Computed values

An ultrathin sheet of ordered Cd<sub>0.5</sub>Zn<sub>0.5</sub>Cl<sub>2</sub> (strained +2% along both in-plane axes) was studied in optB88-vdW, where its ionization energy equals 8.22 eV.

Within PBE0@PBE, ordered LiCl<sub>0.8</sub>Br<sub>0.2</sub> in Immm (under 5 GPa pressure) is found to have a calculated minimum vertical band gap of 8.222 eV.